First-principles data

Q: What does GGA-PBEsol give for the (311) surface of Rh3In5AlTe (Fmm2)?
A: The surface energy is 1.09 J/m².

Q: What does r²SCAN give for the TiCuKSe2S (023) surface (Cmcm) (remark: perhaps lowered by a distortion)?
A: The surface energy is 0.35 J/m².

Q: What does r²SCAN+rVV10 give for the RuPtP8F24 (100) surface (Amm2) (remark: perhaps lowered by a distortion)?
A: The surface energy is 0.10 J/m².

Q: What does r²SCAN give for the (111) surface of Hf2WSi2 (P4/mbm)?
A: The surface energy is 2.41 J/m².

Q: What does r²SCAN give for the (001) surface of TmNb3MoS8 (Cmcm)?
A: The surface energy is 0.86 J/m².

Task: estimate the r²SCAN+rVV10 result for the Cd2Ca6As2S5 (0001) surface (R-3m).
Answer: surface energy 0.75 J/m²

Task: estimate the r²SCAN result for the Ta2C3 (110) surface (I-43d) (remark: perhaps lowered by a distortion).
Answer: surface energy 1.23 J/m²

Q: What does r²SCAN give for the (111) surface of Rh7Sn (Fm-3m)?
A: The surface energy is 1.85 J/m².

Q: What does r²SCAN give for the Hg10CuGdSe4S8 (010) surface (P1)?
A: The surface energy is 0.24 J/m².

Q: What does GGA-PBEsol give for the (21-31) surface of Zr3Os3SiP2 (P-62m)?
A: The surface energy is 2.42 J/m².

Q: What does r²SCAN give for the (530) surface of InAl4N5 (Cmc21)?
A: The surface energy is 2.24 J/m².

Q: What does r²SCAN give for the (21-30) surface of AlCrO3 (P63/mmc)?
A: The surface energy is 2.21 J/m².

Q: What does r²SCAN give for the PaCaSb2 (10-17) surface (R-3m)?
A: The surface energy is 0.80 J/m².

Q: What does r²SCAN give for the LaB2C2 (102) surface (P4/mbm)?
A: The surface energy is 1.73 J/m².

Task: estimate the r²SCAN result for the (111) surface of CaAl2ThO6 (Pmc21).
Answer: surface energy 1.49 J/m²

Q: What does r²SCAN give for the (101) surface of BeAlF5 (Pnma)?
A: The surface energy is 0.64 J/m².

Q: What does r²SCAN give for the (111) surface of AgHfSbSe4 (P4122)?
A: The surface energy is 0.38 J/m².

Task: estimate the r²SCAN result for the Zr2N (201) surface (P4_2/mnm).
Answer: surface energy 2.34 J/m²

Task: estimate the GGA-PBEsol result for the InPd8B (10-12) surface (P-3m1).
Answer: surface energy 1.60 J/m²

Task: estimate the r²SCAN result for the (102) surface of CuAlTe2 (I-42d).
Answer: surface energy 0.45 J/m²

Q: What does r²SCAN give for the Ga2Zn3RhNi6 (001) surface (P1) (non-spin-polarized)?
A: The surface energy is 1.64 J/m².

Q: What does r²SCAN give for the Ru3Ni2La (11-20) surface (P6/mmm)?
A: The surface energy is 1.94 J/m².

Q: What does r²SCAN+rVV10 give for the GaFe2W2Sb (103) surface (I-42d) (non-spin-polarized)?
A: The surface energy is 2.94 J/m².

Task: estimate the r²SCAN result for the Hg4Ge23 (221) surface (Pm-3n) (remark: perhaps lowered by a distortion).
Answer: surface energy 0.91 J/m²